Calculated properties

HfZr2N in Cmc21, -1.5% biaxial strain in the (010) plane by DFT-r2SCAN → volume 17.5 Å³ per atom
MgCdHgS$_3$ in #20 by SG4 → formation energy -0.66 eV per atom
Cs$_2$RbMnO$_4$ in #44, parallel spin alignment by LDA+U → net magnetic moment 0.25 μB per atom
VMn3Te8 in R-3m by PBEsol+DMFT → largest lasting moment of a d shell in the paramagnet 3.125 μB, largest instantaneous moment of a d shell 3.352 μB